DFT results

Task: estimate the HSE06 result for trigonal ordered InP₀.₅As₀.₅ (P3̄m1) (P3̄m1-type order, 25% pairs of dissimilar atoms).
Answer: density of electronic states g(E) within roughly 0.4 eV on either side of the Fermi level 0.257 states/eV per atom

Q: What does PBEsol give for Zr4Ir4FeCoNi2Al4 (I-42m)?
A: The density of electronic states g(E) within roughly 0.4 eV on either side of the Fermi level is 0.517 states/eV per atom, the spin polarization ratio near the Fermi energy is 19.24 % and the maximum atom-resolved spin moment is 1.001 μ_B.

Task: estimate the r2SCAN result for hexagonal ZrCo₆Ge₄Si₂ (P6̄m2).
Answer: density of electronic states g(E) within roughly 0.4 eV on either side of the Fermi level 0.564 states/eV per atom

Task: estimate the r2SCAN result for tetragonal Y₄RuNi₃ (I4/mmm) (ε_biax = +0.75% in the (001) plane).
Answer: density of electronic states g(E) within roughly 0.4 eV on either side of the Fermi level 0.603 states/eV per atom, strain energy E_s 1.021 meV per atom and mean in-plane normal stress in the tension-positive convention 1.229 GPa

Task: estimate the PBEsol result for Zr3As4 (I-43d).
Answer: density of electronic states g(E) within roughly 0.4 eV on either side of the Fermi level 0.264 states/eV per atom

Q: What does HSEsol give for WTa3Te8 (P-6m2)?
A: The density of electronic states g(E) within roughly 0.4 eV on either side of the Fermi level is 0.423 states/eV per atom.

Task: estimate the PBEsol result for rhombohedral WRuCoAl₉ (R3).
Answer: density of electronic states g(E) within roughly 0.4 eV on either side of the Fermi level 0.377 states/eV per atom, spin polarization ratio near the Fermi energy -35.36 % and maximum atom-resolved spin moment 0.923 μ_B

Task: estimate the AM05 result for cubic La₂SbSe (Fd3̄m).
Answer: density of electronic states g(E) within roughly 0.4 eV on either side of the Fermi level 0.435 states/eV per atom

Task: estimate the rMS-RPBEl result for orthorhombic Au₂CuAlTe₄ (Aem2).
Answer: density of electronic states g(E) within roughly 0.4 eV on either side of the Fermi level 0.521 states/eV per atom

Task: estimate the r2SCAN+D3(BJ) result for TaSn3S4Te4 (Pm).
Answer: density of electronic states g(E) within roughly 0.4 eV on either side of the Fermi level 0.283 states/eV per atom

Task: estimate the TPSS result for trigonal VW₃S₄Te₄ (P3m1).
Answer: density of electronic states g(E) within roughly 0.4 eV on either side of the Fermi level 0.438 states/eV per atom and spin polarization ratio near the Fermi energy -0.24 %

Task: estimate the r2SCAN result for U3ReO12 (Im-3m) (remark: doubtful).
Answer: density of electronic states g(E) within roughly 0.4 eV on either side of the Fermi level 0.584 states/eV per atom

Task: estimate the mBEEF result for cubic Pd₃Mg₇ (Im3̄m) (remark: doubtful).
Answer: density of electronic states g(E) within roughly 0.4 eV on either side of the Fermi level 0.350 states/eV per atom

Task: estimate the rev-vdW-DF2 result for HfNb2MoS8 (Imm2).
Answer: density of electronic states g(E) within roughly 0.4 eV on either side of the Fermi level 0.633 states/eV per atom

Q: What does r2SCAN give for Co4RhNiAl6 (Imm2) (+1% uniaxial strain along [001], other dimensions held)?
A: The density of electronic states g(E) within roughly 0.4 eV on either side of the Fermi level is 0.349 states/eV per atom, the spin polarization ratio near the Fermi energy is 36.77 % and the maximum atom-resolved spin moment is 0.717 μ_B.

Task: estimate the r2SCAN result for LaPdZn (Pnma) (-1% uniaxial strain along [001]).
Answer: density of electronic states g(E) within roughly 0.4 eV on either side of the Fermi level 0.640 states/eV per atom, strain energy E_s 0.407 meV per atom and uniaxial stress (tension positive) -0.309 GPa